Crystal, Case, Theory, Remark, "E_slab+ads − E_slab − E_ads,free [eV]"
Hf(NEtMe)4 adsorbed on α-cristobalite SiO2(101) with 2.4 OSiMe3 and 2.4 OH per nm², "coverage 0.61 per nm², intact", rev-vdW-DF2//r2SCAN+rVV10, not checked against measurements; one of several forms of this termination, -0.61
HfCp2Me2 adsorbed on amorphous Al2O3 with 7.2 OH per nm², "coverage 0.90 per nm², intact", ωB97M-V//r2SCAN+rVV10, "not checked against measurements; one small patch, and a learned potential made the glass; the surface is metastable, as it has a lower form", -1.12